Calculated properties

formula; symmetry; case; expt.; theory; result
AlB2; R-3m; -; AlB2 (P6/mmm): Young's modulus = 500 GPa (platelet); DFT-r2SCAN; "shear elastic modulus 111 GPa; Young's modulus E 276 GPa"
Tl3Ta2O6; P63/mcm; -; -; r²SCAN+rVV10; "mass density 9.44 g/cm3; E_hull (compound itself excluded from the hull) 133 meV atom⁻¹; cohesive energy E_c 5.86 eV per atom; DOS at the Fermi level 0.10 per eV per atom"
Ti2FeNiSb2; I-42d, No. 122; -; -; LAK; "largest atomic magnetic moment 1.98 μ_B; magnetisation μ_0M 0.00 T"
BaZn4Sc2O8; P2/m; -; -; DFT-r2SCAN; volume 13.6 Å³ per atom
Ir3Bi2SeS; R3m; -; -; r²SCAN, intrinsic part, bands filled at 300 K; "spin-Hall conductivity (SHC) at the r²SCAN level 389 ħ/e S/cm; r2SCAN spin Hall conductivity with spin polarization parallel to the spin current 448 ħ/e S/cm"
SrNiH3(10-12) surface; P6_3/mmc, No. 194; treated as non-magnetic; -; DFT-r2SCAN; electron work function 3.05 eV
YZr3MoTc7; P3m1, No. 156; spin-orbit: if heavy; -; anisotropic Eliashberg theory in r²SCAN; anisotropic Eliashberg T_c (r2SCAN, with any spin-orbit correction) 14.8 K
MgSi9C9; P3m1; -; -; DFT-PBEsol; "mass density 3.18 g/cm3; E_hull (compound itself excluded from the hull) 24 meV atom⁻¹"
Li6MoO6; R-3, No. 148; -; -; DFT-r2SCAN; "shear elastic modulus 47 GPa; Young's modulus E 117 GPa"
Ag2BeSiTe4; I-4, No. 82; temperature: 600, bands: hse06, carriers: electrons, doping: 19; -; perturbation theory (r²SCAN); high-frequency dielectric constant ε_∞ used in the AMSET calculation 9.0
KLiLu2O4; P-3m1; -; -; DFT-HSE06; volume 14.8 Å³ per atom
Sb2O3F3; Amm2, No. 38; -; -; r²SCAN+rVV10, from the Fermi surface; average plasma frequency 2.91 eV
BiSb3; P2/m; -; -; HSE06 with spin-orbit coupling; "bandgap calculated using HSE06 with SOC 0.00 eV; E_inv (HSE06, negative for inverted bands) -0.13 eV"
CuRhO2; R-3m; temperature: 300; -; Boltzmann equation in PET-MAD, on a structure that the potential relaxed and DFT didn't; "coherence fraction κ_C/κ_L at room temperature (MLIP, BTE) 0.23 %; 4-phonon scattering normalised by total scattering for heat-transporting modes at room temperature (phonon Boltzmann equation, MLFF) 24.2 %; κ-weighted median phonon MFP (MLIP, BTE, 300 K) 57.2 nm; lattice thermal conductivity along the a axis at room temperature from the Boltzmann transport equation with a machine learning interatomic potential 49.86 W/m-K; κ_lat along the b axis at room temperature from the phonon Boltzmann equation with a machine-learned potential 49.86 W/m-K; c-axis lattice thermal conductivity at room temperature from the Boltzmann transport equation with a machine-learned potential 48.93 W/m-K"
Sc2PtZn; Fm-3m, No. 225; spin-orbit: if heavy; -; Ziman's formula (on r²SCAN's electron-phonon coupling, with PBEsol's spin-orbit correction); (1/ρ)(dρ/dT) of the phonon-limited resistivity at room temperature in r2SCAN with any SOC correction 0.348 % per K
AgCuHgZnBr6; P2, No. 3; -; -; r²SCAN+rVV10; net spin moment 0.00 μB/atom
RbBa2Zr2N4F; I4/mmm, No. 139; -; -; r²SCAN with the gap of HSE06, with independent particles; "thin-film extinction coefficient (k) at λ = 193 nm 1.01; thin-film refractive index (n) at λ = 193 nm 2.22"
Mo3N4; P6_3/m, No. 176; -; -; DFT-r2SCAN; net spin moment 0.00 μB/atom
NaGaGeO4; Pnma, No. 62; -; -; DFT-HSE06; "calculated E_g^dir 4.64 eV; calculated E_g^SOC 4.64 eV; mass density 5.27 g/cm3; E_hull (compound itself excluded from the hull) 80 meV atom⁻¹"
Be4B6O12S; I-43m, No. 217; temperature: 300, mass of: S, mass: 16.0; -; Boltzmann equation in r²SCAN, with S's mass set to 16; "mean fractional linewidth ⟨Γ/ω⟩ at room temperature from the phonon BTE (r2SCAN, one element assigned a different mass) 0.22 %; four-phonon scattering fraction for heat-carrying modes at room temperature from the Boltzmann transport equation with r2SCAN and an altered atomic mass for one element 2.4 %"
Rb3Y2ScSe2S4; P-3m1, No. 164; -; -; DFT-r2SCAN; net spin moment 0.00 μB/atom
tr6-CaGe2; -; -; -; DFT-r2SCAN; volume 23.4 Å³ per atom
Cu2AgSnP7; P-1, No. 2; -; -; DFT-HSE06; net spin moment 0.00 μB/atom
LiAg2SbSeS3; P21/c; -; -; DFT-r2SCAN; calculated VBM–CBM gap 1.18 eV